At the LAK on r2SCAN geometries level, a Zn atom (bonded to 4 O; 3.90 Å from the defect) at interstitial H (charge -1; as H on metal; nearest metals Zn at 1.7 Å, Zn at 1.7 Å, Zn at 2.9 Å, Zn at 3.1 Å and Zn at 3.2 Å) in amorphous In-Zn oxide (In:Zn = 1:5) (remark: such values missed their lab check; a learned potential made the glass; usually not the lowest form at this charge) shows a quadrupole coupling C_Q of ⁶⁷Zn of -26.1 MHz. At the LAK on r2SCAN geometries level, a Zn atom (bonded to 4 O at 1.92 to 1.99 Å) in Ga-Zn-O in the amorphous phase (Ga:Zn at. ratio 1:1) (quenched sample no. 5, free of defects) (remark: such values missed their lab check; a learned potential made the glass) shows a quadrupole coupling C_Q of ⁶⁷Zn of 20.5 MHz.